Calculated properties

Compound  Case  Method  Remark  Result
gaseous VBr2  name: vanadium dibromide  ωB97X-D3(BJ)  -  zero point energy (ZPE) 0.042 eV
gaseous InH3(py)⁻  doublet, anion of: trihydrido(pyridine)indium  ωB97X-D3(BJ)  -  zero point energy (ZPE) 2.844 eV
gaseous PH2  name: phosphorus dihydride  ωB97X-D3(BJ)  -  zero point energy (ZPE) 0.373 eV
gaseous SnMe2(CF3)⁻  singlet, anion of: dimethyl(trifluoromethyl)tin  ωB97X-D3(BJ)  -  zero point energy (ZPE) 2.265 eV
gaseous W(C2H4)(CO)5⁺  doublet, cation of: pentacarbonyl(ethylene)tungsten  ωB97X-D3(BJ)  -  zero point energy (ZPE) 2.590 eV
gaseous SiCl(NHMe)⁻  doublet, anion of: chloro(methylamido)silicon  ωB97X-D3(BJ)  -  zero point energy (ZPE) 1.493 eV; lowest harmonic vibrational wavenumber 89 cm-1; highest harmonic frequency 3552 cm-1
gaseous MoF3Cl  name: chlorotrifluoromolybdenum  ωB97X-D3(BJ)  -  zero point energy (ZPE) 0.199 eV; lowest harmonic vibrational wavenumber 107 cm-1; highest harmonic frequency 704 cm-1
gaseous MoHF5⁻  doublet, anion of: pentafluorohydridomolybdenum  ωB97X-D3(BJ)  -  zero point energy (ZPE) 0.480 eV; lowest harmonic vibrational wavenumber 114 cm-1; highest harmonic frequency 1931 cm-1
gaseous TaCl5(AsH3)  name: (arsine)pentachlorotantalum  ωB97X-D3(BJ)  -  zero point energy (ZPE) 0.875 eV
gaseous GaH3(thf)⁻  doublet, in loosely held pieces, anion of: trihydrido(tetrahydrofuran)gallium  ωB97X-D3(BJ)  the ion is at best metastable  zero point energy (ZPE) 3.698 eV
gaseous AlCl3(NCMe)⁺  doublet, cation of: (acetonitrile)trichloroaluminium  ωB97X-D3(BJ)  -  zero point energy (ZPE) 1.426 eV
gaseous RhOBr2⁺  triplet, cation of: dibromooxorhodium  ωB97X-D3(BJ)  -  zero point energy (ZPE) 0.128 eV